Calculated properties

According to r2SCAN+rVV10, a free-standing (111) film of 5 cation layers cut from polar orthorhombic (Pca21) Hf0.5Zr0.5O2 (polar axis c, Hf and Zr in alternate planes, with 6 H2O taken up on each face per 45 Å² cell) (remark: not checked against measurements) has an average cation Bader charge in cation layer 1 (counted from the positive polar surface) of 2.67 e, an average cation Bader charge in cation layer 2 (counted from the positive polar surface) of 2.67 e, an average cation Bader charge in cation layer 3 (counted from the positive polar surface) of 2.67 e, an average cation Bader charge in cation layer 4 (counted from the positive polar surface) of 2.67 e and an average cation Bader charge in cation layer 5 (counted from the positive polar surface) of 2.68 e.
At the r2SCAN+rVV10 level, a free-standing (001) slab of tetragonal (P42/nmc) ZrO2 with 6 cation layers (2 adsorbed HCl per face per 26 Å² surface unit cell, indices based on a 3.6 × 3.6 × 5.2 Å unit cell) (remark: not checked against measurements) shows a mean cation q_Bader (cation layer 1 from the surface, two-face average) of 2.64 e, a mean cation q_Bader (cation layer 2 from the surface, two-face average) of 2.69 e and a mean cation q_Bader (cation layer 3 from the surface, two-face average) of 2.68 e.
According to r2SCAN+rVV10, an unsupported (111) nanosheet comprising 5 cationic layers of c-HfO2 (Fm-3m) (4 H2O(ads) per side per cell, cell area 44 Å²) (remark: not checked against measurements; the film left that phase as it relaxed, and what it became depends on the search; some molecules are loosely bound and turn easily; sensitive to the arrangement of H) has an average cation Bader charge in cation layer 1 (counted from the surface with the higher vacuum level) of 2.66 e, an average cation Bader charge in cation layer 2 (counted from the surface with the higher vacuum level) of 2.66 e, an average cation Bader charge in cation layer 3 (counted from the surface with the higher vacuum level) of 2.66 e, an average cation Bader charge in cation layer 4 (counted from the surface with the higher vacuum level) of 2.66 e and an average cation Bader charge in cation layer 5 (counted from the surface with the higher vacuum level) of 2.66 e.